triclinic Sc2HfZr2Co2 [P1, No. 1] was studied in WC (remark: doubtful: it includes the strain energy of another functional's geometry), where its E_f equals -0.23 eV per atom.
orthorhombic Sc6ZnCd4Si [Amm2, No. 38] was studied in r²SCAN, where its E_f equals -0.39 eV per atom.
Within PBEsol, MgLaAu2Zn2 [P-3m1] is found to have an E_f of -0.56 eV per atom.
orthorhombic LaYCo2 [Amm2, No. 38] was studied in r²SCAN (remark: doubtful: a missing or small moment may come from starting with too little spin, or none), where its E_f equals 0.06 eV per atom.
Within MACE-MPA-0 (machine-learned potential), monoclinic Au2SnBi2 [P2_1/m, No. 11] is found to have an E_f of -0.06 eV per atom.
SnTiNb2S8 [C2] was studied in HSE06+D3(BJ), where its E_f equals -1.07 eV per atom.
monoclinic Mg2Hg3Zn2Te7 [Cm, No. 8] was studied in r²SCAN, where its E_f equals -0.53 eV per atom.
Within r²SCAN, monoclinic TaW3Si8 [C2/m, No. 12] is found to have an E_f of -0.32 eV per atom.
Nb2CrMo3 [R-3m] was studied in OFR2, where its E_f equals 0.09 eV per atom.
Within HSE06, tetragonal BaRh2GeP [I4mm, No. 107] (remark: doubtful: it includes the strain energy of another functional's geometry) is found to have an E_f of -1.05 eV per atom.
monoclinic SnPtS2Se2 [C2/m, No. 12] was studied in r2SCAN+D3(BJ), where its E_f equals -0.50 eV per atom.
Within PBEsol, monoclinic Mg5CdHg2Se8 [Cm, No. 8] is found to have an E_f of -0.87 eV per atom.